revTPSS predicts that Ti₂MoAl₅ (Pmm2) has an electronic DOS in a window of about ±0.2 eV centered on the Fermi energy of 0.580 states/eV per atom.

PBE gives TaWC2 (P3m1) (-2.4% uniaxial strain along [1-100]) an a-axis lattice constant of 3.252 angstrom, a cell length c of 5.801 angstrom, a calculated density of 12.00 g cm⁻³, a mean distance to the closest neighbouring atom of 2.039 angstrom, a minimum first-shell distance around C of 2.006 angstrom and a longest C bond length in the first coordination shell of 2.089 angstrom.

rev-vdW-DF2 predicts that Cr₂PBr₂I (Pmm2) (under +1.5% shear between [100] and [001]) has a mean distance to the closest neighbouring atom of 2.490 angstrom, a minimum first-shell distance around P of 2.334 angstrom and a longest P bond length in the first coordination shell of 2.336 angstrom.

rev-vdW-DF2 predicts that ordered W₀.₅Mo₀.₅O₃ (P2₁/m) (+1.5% (001) biaxial strain) has a theoretical band gap Eg of 1.4 eV.

r²SCAN gives RhIrNiAl (R3m) (remark: doubtful: it includes the strain energy of another functional's geometry) a formation enthalpy of -0.2 eV per atom.

r²SCAN predicts that InBAs₂ (P4̄m2) (+4.5% (001) biaxial strain, out-of-plane dimension fixed) has an electronic DOS in a window of about ±0.2 eV centered on the Fermi energy of 0.022 states/eV per atom, a total energy per atom referenced to zero strain of 41.29 meV/atom and an average in-plane stress (tensile positive) of 6.600 GPa.

LDA gives NbMoN2 (P-3m1) (at 10 GPa) an a-axis lattice constant of 2.854 angstrom, a cell length c of 11.09 angstrom, a calculated density of 9.208 g cm⁻³, a mean distance to the closest neighbouring atom of 2.142 angstrom, a minimum first-shell distance around Mo of 2.136 angstrom and a longest Mo bond length in the first coordination shell of 2.147 angstrom.

LDA predicts that ordered Ga₀.₅In₀.₅As₀.₅Sb₀.₅ (C2/m) has an electronic DOS in a window of about ±0.2 eV centered on the Fermi energy of 0.371 states/eV per atom and an average band velocity magnitude at EF of 10.52 10⁵ m/s.

r²SCAN+D3(BJ) gives ordered In₀.₅Ga₀.₅S₀.₁₂₅Se₀.₈₇₅ (P3m1) (+1.5% (0001) biaxial strain, out-of-plane dimension fixed) a mean distance to the closest neighbouring atom of 2.544 angstrom, a minimum first-shell distance around Se of 2.507 angstrom and a longest Se bond length in the first coordination shell of 2.622 angstrom.

MACE-MPA-0 (machine-learned potential) predicts that ordered Zr₀.₅Ti₀.₅N (P4/mmm) (+1.2% (001) biaxial strain) has an average volume per atom of 11 A^3/atom.

HSE06@PBE predicts that kyanite (Al2SiO5) (P-1) has a theoretical band gap Eg of 7.7 eV. Measurements on it find a band gap of 9.4 eV (kyanite, 300 K, normal-incidence specular reflectance).

PET-OMAD-S (machine-learned potential) gives ordered In₀.₅Ga₀.₅Te (I4/mcm) (uniaxial strain ∥ [001]: +2.4%) an average volume per atom of 28 A^3/atom.

rigid-ion Morse (force field) gives ZrO2 (C2/m) a bulk modulus B of 207 GPa. Experimentally, ZrO2 (ZrO2 type, 7-coordinated, P21/c) has a bulk modulus of 210 GPa.

HSE06 predicts that HfNbVWO8 (Pmmm) has a maximum spin magnetic moment on a single atom of 1.525 μ_B.

vdW-DF predicts that InGa₅P₆ (P3m1) has an average volume per atom of 23 A^3/atom.

PBEsol predicts that tetragonal Ruddlesden-Popper Sr₃Hf₂O₇ (P = 4.5 GPa) has a theoretical direct band gap of 3.767 eV.